Calculated properties

SbAsTe3 (R3m) | r²SCAN+rVV10 | magnetization M 0.0 μ_B/atom
ScTi$_{4}$N$_{5}$ (#87) | PBEsol with the coupling to phonons | Sommerfeld coefficient 15.29 mJ/(mol K²)
Mn$_{2}$HF$_{3}$ (#14) | r²SCAN+U | largest site-resolved magnetic moment 4.27 Bohr magnetons | μ_0M_s 0.00 T | E(lowest non-FM order) − E(FM) -36.3 meV per magnetic atom
Ca$_{2}$SmRh (#156) | r²SCAN, for the best-conducting or the mean polarisation (remark: above a zero of ε1 at 1.19 eV that is too damped to count) | E$_{pl}$ of the lowest plasmon mode (best-conducting or average polarization) 10.25 eV
Bi$_{2}$SiO$_{5}$ (#36) | Meep, on r²SCAN with the gap of HSE06 | WGP ER (λ = 193 nm) 37.4 dB | WGP transmittance at 193 nm 22 %
Ba$_{3}$PdSi$_{5}$ (#189) | r²SCAN+rVV10 | average volume per atom 25 Å3/atom
Ga3AsP3H3 (P63mc), no spin | HSEsol | calculated band gap E$_{g}$ 2.1 eV
Ag$_{2}$MgSiSe$_{4}$ (#121) | r²SCAN's bands fitted to HSE06's (with spin-orbit coupling) | HSE06+SOC band gap of the bands used 1.80 eV
KIr$_{3}$Te$_{8}$ (#2) | r2SCAN meta-GGA | average volume per atom 30 Å3/atom
Cs5SiBiAs2 (Pnma) | r2SCAN meta-GGA | κ$_{L}$ along a at 300 K (BTE, r2SCAN) 0.18 W m-1 K-1 | κ$_{lat}$,b (300 K, BTE, r2SCAN) 0.29 W m-1 K-1 | lattice thermal conductivity κ$_{L}$ in the c direction at 300 K from the phonon BTE with the r2SCAN functional 0.17 W m-1 K-1 | MFP below which phonons contribute 50% of κ$_{lat}$ at 300 K (r²SCAN, BTE) 3.2 nm | average LTC at 300 K excluding isotope scattering, from r2SCAN Boltzmann transport calculations 0.22 W m-1 K-1 | four-phonon contribution to the total scattering rate of heat-carrying phonons at 300 K (BTE, r2SCAN) 17.6 %
CuCdAl$_{3}$P$_{2}$Se$_{3}$ (#44), temperature: 300 | Boltzmann equation in PET-MAD, on a structure that the potential relaxed and DFT didn't | direction-averaged lattice thermal conductivity at 300 K from the phonon BTE with a machine-learning interatomic potential 3.36 W m-1 K-1 | κ$_{L}$ along the highest-κ$_{L}$ direction (BTE, MLIP, 300 K) 4.39 W m-1 K-1 | min. principal κ$_{L}$ (300 K, BTE, MLIP) 1.35 W m-1 K-1 | lattice thermal conductivity anisotropy ratio κ$_{max}$/κ$_{min}$ at 300 K (BTE, machine-learned potential) 3.24 | mean lattice contribution to the thermal conductivity at 300 K with all elements monoisotopic (Boltzmann equation, machine-learnt potential) 3.41 W m-1 K-1 | mean relative phonon linewidth at 300 K (BTE, machine-learning potential) 2.36 %
2H-CuAlO$_{2}$, temperature: 300 | Boltzmann equation in r²SCAN | r2SCAN BTE lattice thermal conductivity at 300 K, averaged over x, y and z 64.24 W m-1 K-1 | lattice thermal conductivity along the least conductive direction at 300 K (BTE, r2SCAN) 55.78 W m-1 K-1 | κ$_{L}$ anisotropy (max/min) at 300 K from the r²SCAN phonon BTE 1.46 | r2SCAN BTE mode-averaged phonon linewidth normalized by frequency at 300 K 1.90 % | wave-like tunneling fraction of the lattice thermal conductivity at 300 K from the Boltzmann transport equation with r2SCAN 0.34 % [experiment: CuAlO2 (delafossite, R-3m): thermal conductivity 3.5 W/(m K) (298 K)]
TlBi$_{2}$SbTe$_{2}$I$_{6}$(001) slab (#5) | r²SCAN+rVV10 | E$_{surf}$ 0.2 J m-2
Ca$_{3}$HfSi$_{2}$O$_{9}$ (#14) | HSE06 hybrid DFT | calculated band gap E$_{g}$ 6.5 eV
CuGa3As2Se2 (P-4m2) | r2SCAN meta-GGA | calculated band gap E$_{g}$ 0.3 eV
Fe$_{3}$PdAs$_{8}$(110) slab (#10) | r2SCAN meta-GGA | E$_{surf}$ 0.9 J m-2